* Nb12MoAl3 in Pmmm: r2SCAN meta-GGA reflectance (450 nm) 59 %, reflectance (550 nm) 63 %, reflectance (633 nm) 65 %, reflectance (650 nm) 65 %
* C8H11NO7 in P-1: r²SCAN+rVV10 gap slope with pressure -52.2 meV/GPa, calculated gap slope with log volume 1.02 eV, calculated least direct gap slope with log volume 1.02 eV, hydrostatic bulk modulus 19.6 GPa
* Ti2VAg in P4/mmm: r2SCAN meta-GGA resistivity times mean free path along worst axis 13.8 ×10⁻¹⁶ Ω m², spin polarisation of current 26 %
* MgTa2Ir3Sb3 in Cc, 121Sb Mössbauer spectrum: r2SCAN meta-GGA mean isomer shift against InSb 2.87 mm/s
* LiPbP3O9 in P-1: r2SCAN meta-GGA elastic constant (C45) 2.9 GPa, elastic constant (C46) -2.4 GPa, elastic constant (C56) 8.7 GPa
* V4FeNi5 in P4/mmm: r2SCAN meta-GGA log moment slope with log volume 0.69, hydrostatic bulk modulus 217 GPa
* ordered Cs0.5Na0.5Sb in Pnma: r²SCAN+rVV10 states at the Fermi level 0.17 per eV per atom
* NaZnZr2F11 in C2/m: r2SCAN meta-GGA quadrupole coupling size (Zn) 3.68 MHz, highest NQR line (Zn) 1.08 MHz, field gradient Vzz (Zr) -5.76 ×10²¹ V/m², field gradient's asymmetry (Zr) 0.94, quadrupole coupling size (Zr) 24.5 MHz, highest NQR line (Zr) 6.55 MHz
* Ba2Cu4BiSb3 in P-4m2: r2SCAN meta-GGA elastic constant (C11) 89.9 GPa, elastic constant (C12) 50.4 GPa, elastic constant (C13) 45.0 GPa, elastic constant (C33) 94.6 GPa, elastic constant (C44) 33.8 GPa, elastic constant (C66) 33.4 GPa
* Ba2CaAg3Sb4 in P-4m2: r²SCAN+rVV10 (remark: metallic, and in good metals electrons carry most of the heat) bulk over shear modulus 2.21, longitudinal sound speed 3.56 km/s, transverse sound speed 1.89 km/s, mean sound speed 2.11 km/s, Debye temperature 205 K, minimum lattice thermal conductivity 0.44 W/(m K)
* CuGeO3 in P21/c: r²SCAN shifted to the HSE06 gap refractive index at 589 nm (along b) 2.01, refractive index at 589 nm (at 34° from a) 2.05, refractive index at 589 nm (at 37° from c) 2.17
* Ba2RhHfO6 in Fm-3m: r2SCAN meta-GGA mean spins with what they induce (Rh) 1 μB
* Rb3LaTm2S6 in C2/m: r²SCAN+rVV10 mean electron mass 0.59 electron masses
* NaCd4SbP2 in R-3m: HSE06 hybrid DFT calculated least direct gap 0.26 eV, calculated band gap with spin-orbit coupling 0.00 eV
* K2PbUS4 in P2/m: r²SCAN+rVV10 shifted to the HSE06 gap refractive index at 589 nm (nearly perpendicular to the ab plane) 2.19, refractive index at 589 nm (at 5° from a) 2.42, refractive index at 589 nm (along b) 2.46
* SnGeMoO6 in P42nm, 119Sn Mössbauer resonance: r2SCAN meta-GGA isomer shift against CaSnO3 or SnO2 (Sn) 0.17 mm/s, quadrupole splitting (Sn) -0.48 mm/s, field gradient Vzz (Sn) 5.78 ×10²¹ V/m², field gradient's asymmetry (Sn) 0.18
* Cs3Bi2Br9 in P-3m1: r²SCAN+rVV10 shifted to the HSE06 gap refractive index at long wavelengths 2.07, electronic permittivity 4.28, refractive index at 589 nm 2.20, birefringence at long wavelengths 0.004, birefringence at 589 nm 0.010, Abbe number 10
* MnPtCuGa in F-43m: r2SCAN meta-GGA interband ε2 (0.5 eV) 59, interband ε2 (0.75 eV) 16, interband ε2 (1 eV) 5.1, interband ε2 (1.25 eV) 5.0, interband ε2 (1.5 eV) 12, interband ε2 (2 eV) 9.6
* RaZn2Si2O7 in Cmcm: r2SCAN meta-GGA mean electron mass 0.40 electron masses
* Ag3TcBr7 in Cm: r²SCAN+rVV10 volume 28.2 Å³ per atom
* C36H20N10O10Pb2 in P-1: r²SCAN+rVV10 nearest neighbours (C–H) 1.08 Å, nearest neighbours (O–N) 1.23 Å, nearest neighbours (C–O) 1.25 Å, nearest neighbours (C–N) 1.32 Å, nearest neighbours (C–C) 1.37 Å, nearest neighbours (Pb–O) 2.46 Å
* ScHfPd2 in Fm-3m: r2SCAN meta-GGA permittivity at 633 nm (ε1) -5.9, permittivity at 633 nm (ε2) 6.8
* SrRhF6 in R-3: r2SCAN meta-GGA elastic constant (C11) 22.9 GPa, elastic constant (C12) 8.9 GPa, elastic constant (C13) 12.9 GPa, elastic constant (C33) 38.0 GPa, elastic constant (C44) 18.7 GPa, elastic constant (C14) -7.3 GPa
* Ca2ZnRhO6 in P21/c: r2SCAN meta-GGA bulk modulus 151 GPa